Calculated properties

Calculations on Al$_{5}$RhW$_{2}$ (space group P4/mmm, #123) with r²SCAN yield a lattice parameter a of 3.808 Å and a unit-cell parameter c of 8.170 Å.

With r²SCAN, we obtain for Fe substituting for In (site 3 of 6) in In3PAs2 (space group Pm) (4.17% Fe) a lattice parameter a of 7.369 Å, a b of 4.254 Å, a unit-cell parameter c of 10.43 Å, a mean dopant–neighbour distance over the 4 closest atoms of 2.428 Å and an atomic volume change ΔΩ/Ω$_{0}$ of -1.106 %.

Calculations on substitutional P on the Al site (6-fold site) in θ-Al$_{2}$O$_{3}$ (space group C2/m, #12) (1 out of 12) with r²SCAN yield a lattice parameter a of 11.98 Å, a b of 2.938 Å, a unit-cell parameter c of 5.641 Å, a mean dopant–neighbour distance over the 6 closest atoms of 2.111 Å and an atomic volume change ΔΩ/Ω$_{0}$ of 3.507 %.

With r²SCAN, we obtain for Al$_{5}$In$_{2}$As$_{5}$Sb$_{2}$ (space group Cm, #8) a lattice parameter a of 7.278 Å, a b of 4.202 Å and a unit-cell parameter c of 24.13 Å.

With r²SCAN, we obtain for Pb$_{2}$HgBr$_{4}$ (space group C2/m, #12) a lattice parameter a of 16.53 Å, a b of 4.453 Å and a unit-cell parameter c of 8.156 Å.

With r²SCAN, we obtain for substitutional Ag on the Cd site (site 3 of 3) in ZnHg$_{4}$Cd$_{3}$S$_{8}$ (space group Pm, #6) (1 out of 6) a lattice parameter a of 6.739 Å, a b of 4.087 Å, a unit-cell parameter c of 14.36 Å, a mean dopant–neighbour distance over the 4 closest atoms of 2.526 Å and an atomic volume change ΔΩ/Ω$_{0}$ of -0.723 %.

Calculations on substitutional In on the Zn site (site 2 of 2) in GaZn$_{3}$Hf$_{2}$ (space group Fmmm, #69) (1 out of 18) with r²SCAN yield a lattice parameter a of 6.328 Å, a b of 8.565 Å, a unit-cell parameter c of 14.83 Å, a mean dopant–neighbour distance over the 3 closest atoms of 2.562 Å and an atomic volume change ΔΩ/Ω$_{0}$ of 1.326 %.

Calculations on Zr substituting for Sc in Sc2FeRh5B2 (space group P4/mbm) (1 in 8) with r²SCAN yield a lattice parameter a of 9.247 Å, a unit-cell parameter c of 3.073 Å, a mean dopant–neighbour distance over the 15 closest atoms of 2.863 Å and an atomic volume change ΔΩ/Ω$_{0}$ of 0.373 %.

With r²SCAN, we obtain for substitutional Pt on the Fe site (next to 4 Al and 4 Fe) in D03 AlFe$_{3}$ (8.33% Pt-doped) a lattice parameter a of 5.826 Å, a mean dopant–neighbour distance over the 8 closest atoms of 2.578 Å and an atomic volume change ΔΩ/Ω$_{0}$ of 2.275 %.

With PBEsol, we obtain for substitutional N on the O site (site 3 of 3) in Ti$_{2}$LaKO$_{6}$ (space group P4/mmm, #123) (8.33% N-doped) a lattice parameter a of 3.890 Å, a unit-cell parameter c of 7.877 Å, a mean dopant–neighbour distance over the 2 closest atoms of 1.940 Å and an atomic volume change ΔΩ/Ω$_{0}$ of 1.093 %.

With r²SCAN, we obtain for substitutional Al on the Co site (site 3 of 4) in Co$_{7}$Fe (space group P-6m2, #187) (3.57% Al-doped) a lattice parameter a of 2.485 Å, a unit-cell parameter c of 16.38 Å, a mean dopant–neighbour distance over the 12 closest atoms of 2.504 Å and an atomic volume change ΔΩ/Ω$_{0}$ of 1.245 %.

With r²SCAN, we obtain for substitutional Zn on the Cu site (next to 8 Cu) in β1-AlCu$_{3}$ (space group Fm-3m, #225) (16.7% Zn-doped) a lattice parameter a of 5.825 Å, a mean dopant–neighbour distance over the 8 closest atoms of 2.530 Å and an atomic volume change ΔΩ/Ω$_{0}$ of 2.205 %.

With r²SCAN, we obtain for ZnAg$_{2}$I$_{4}$ (space group Pmn2$_{1}$, #31) a lattice parameter a of 9.095 Å, a b of 7.689 Å and a unit-cell parameter c of 7.330 Å.

Calculations on In3GaAl2Sb6 (space group Pmm2) with r²SCAN yield a lattice parameter a of 4.487 Å, a b of 13.48 Å and a unit-cell parameter c of 6.362 Å.

With r²SCAN, we obtain for substitutional Mg on the Ti site in Ir$_{7}$Ti$_{4}$Si$_{6}$ (space group Im-3m, #229) (1 out of 8) a lattice parameter a of 7.889 Å, a mean dopant–neighbour distance over the 12 closest atoms of 2.824 Å and an atomic volume change ΔΩ/Ω$_{0}$ of 0.290 %.

With r²SCAN, we obtain for PtSbAs (space group P2$_{1}$3, #198) a lattice parameter a of 6.261 Å.

With r²SCAN, we obtain for Zr$_{3}$HfCN$_{3}$ (space group P4mm, #99) a lattice parameter a of 3.255 Å, a unit-cell parameter c of 9.205 Å, a crystallographic density D$_{x}$ of 8.618 g/cm³, an average distance from each atom to its closest neighbor of 2.275 Å and a minimum nearest-neighbour distance of 2.244 Å.

Calculations on InSc$_{2}$F$_{7}$ (space group Cmmm, #65) with HSE06 yield a lattice parameter a of 6.554 Å, a b of 10.88 Å and a unit-cell parameter c of 4.072 Å.

With r²SCAN, we obtain for substitutional Hf on the Zr site in Al$_{3}$Zr (space group C2/m, #12) (1 out of 8) a lattice parameter a of 5.645 Å, a b of 5.647 Å, a unit-cell parameter c of 9.059 Å, a mean dopant–neighbour distance over the 12 closest atoms of 2.891 Å and an atomic volume change ΔΩ/Ω$_{0}$ of -0.281 %.

Calculations on substitutional Cu on the Ni site in AlNi$_{2}$V (space group P4/mmm, #123) (1 out of 16) with r²SCAN yield a lattice parameter a of 2.654 Å, a unit-cell parameter c of 6.678 Å, a mean dopant–neighbour distance over the 12 closest atoms of 2.578 Å and an atomic volume change ΔΩ/Ω$_{0}$ of 0.497 %.

With r²SCAN, we obtain for Ba6IrPtAu2 (space group R3) a lattice parameter a of 7.974 Å and a unit-cell parameter c of 22.15 Å.

Calculations on Cr2NiB2 (space group P4/mbm) with r²SCAN yield a lattice parameter a of 5.373 Å and a unit-cell parameter c of 2.976 Å.

Calculations on substitutional Cu on the Ga site in GaCr$_{2}$C MAX phase (space group P6$_{3}$/mmc, #194) (1 out of 8) with PBEsol yield a lattice parameter a of 2.819 Å, a unit-cell parameter c of 12.43 Å, a mean dopant–neighbour distance over the 12 closest atoms of 2.722 Å and an atomic volume change ΔΩ/Ω$_{0}$ of -0.481 %.

Calculations on BaNbNiAs2 (space group I-4m2) with r²SCAN yield a lattice parameter a of 4.028 Å and a unit-cell parameter c of 13.71 Å.

Calculations on substitutional Cu on the Ni site in NiYSi (space group I4$_{1}$md, #109) (1 out of 10) with r²SCAN yield a lattice parameter a of 3.997 Å, a unit-cell parameter c of 13.60 Å, a mean dopant–neighbour distance over the 3 closest atoms of 2.336 Å and an atomic volume change ΔΩ/Ω$_{0}$ of 0.392 %.

Calculations on In$_{3}$Pd (space group Cmcm, #63) with r²SCAN yield a lattice parameter a of 4.098 Å, a b of 9.811 Å, a unit-cell parameter c of 8.659 Å, a crystallographic density D$_{x}$ of 8.603 g/cm³, an average distance from each atom to its closest neighbor of 2.804 Å and a mean bond length at the In site for 3-fold coordination of 2.856 Å.

Calculations on SnCuPtSc (space group F-43m, #216) with r²SCAN yield a lattice parameter a of 6.482 Å, a crystallographic density D$_{x}$ of 10.30 g/cm³, an average distance from each atom to its closest neighbor of 2.807 Å and a mean bond length at the Pt site for 8-fold coordination of 2.807 Å.

Calculations on MnNi5P (space group P4/mmm) with r²SCAN yield a lattice parameter a of 3.567 Å and a unit-cell parameter c of 6.246 Å.

With r²SCAN, we obtain for substitutional As on the vanadium site in D022 Al$_{3}$V (space group I4/mmm, #139) (1 out of 9) a lattice parameter a of 3.777 Å, a unit-cell parameter c of 8.307 Å, a mean dopant–neighbour distance over the 12 closest atoms of 2.861 Å and an atomic volume change ΔΩ/Ω$_{0}$ of 2.560 %.

Calculations on substitutional Sb on the Te site (site 1 of 3) in Zn$_{7}$S$_{4}$Te$_{3}$ (space group R3m, #160) (1 out of 9) with r²SCAN yield a lattice parameter a of 4.021 Å, a unit-cell parameter c of 69.61 Å, a mean dopant–neighbour distance over the 4 closest atoms of 2.547 Å and an atomic volume change ΔΩ/Ω$_{0}$ of -0.276 %.

Calculations on substitutional Cu on the Ni site (next to 8 Ni and 4 V) in Ni$_{5}$V$_{4}$ (space group I4/mmm, #139) (1 out of 15) with r²SCAN yield a lattice parameter a of 7.957 Å, a unit-cell parameter c of 3.290 Å, a mean dopant–neighbour distance over the 12 closest atoms of 2.525 Å and an atomic volume change ΔΩ/Ω$_{0}$ of 0.411 %.

With r²SCAN+D3(BJ), we obtain for HfSe$_{2}$ (space group C2/m, #12) a lattice parameter a of 6.484 Å, a b of 3.745 Å, a unit-cell parameter c of 18.88 Å, a crystallographic density D$_{x}$ of 7.361 g/cm³, an average distance from each atom to its closest neighbor of 2.662 Å and a mean bond length at the Se site for 3-fold coordination of 2.662 Å. In experiments on HfSe2 (P-3m1), the density is 7.46 g/cm³.